First-principles data

According to LDA, tetragonal KRbMg2Bi2 (No. 99) (remark: doubtful: it includes the strain energy of another functional's geometry) has an energy of mixing ΔE_mix (reference states: RbMgBi and KMgBi, both in space group P4/nmm) of 2.320 meV per atom.